First-principles data

crystal, method, remark, result
film of TaN (10-10) (P-6m2) on Cu3TaTe4 (100), r2SCAN+rVV10, this method failed a lab check: work of separation, ideal work of separation (W_sep) 0.82 J m-2
"K0.5Na0.5Ta0.5Nb0.5O3/Ag0.5K0.5TaO3 interface, (001) orientation, at the in-plane lattice constant of SrTiO3", a dielectric-dependent hybrid+SOC, -, ΔEv (first layer relative to the second layer) -0.339 eV; calculated band gap Eg of the first layer 3.525 eV; calculated band gap Eg of the second layer 3.496 eV